Computed values

[r2SCAN+rVV10] Na₂PaPo₃ (#12): magnetic moment = 0.00 μB per atom
[r2SCAN] Bi₂F₄S (#136): quadrupole coupling size (S) = 2.58 MHz, highest NQR line (S) = 1.29 MHz, field gradient Vzz (F) = -7.15 ×10²¹ V/m², field gradient's asymmetry (F) = 0.29
[r2SCAN] IrPtScSn (#216): permittivity at 633 nm (ε1) = 1.4, permittivity at 633 nm (ε2) = 11
[r2SCAN] Au₄Mg₃Zn₄ (#71): volume = 17.6 Å³ per atom